Calculated properties

1. hydroxylated (001) surface of anatase TiO2 with 4.7 terminal OH groups per nm², reacted NH3 (turned into NH4 (with H from the slab, with no bond to the surface)), adsorbed at a surface density of 0.78 × 10¹⁴ per cm²: r²SCAN on r²SCAN+rVV10 geometries (remark: the real surface's full reconstruction is left out; other products may be lower) adsorption-induced vacuum level shift ΔE_vac (relative to the surface without adsorbate) -0.91 eV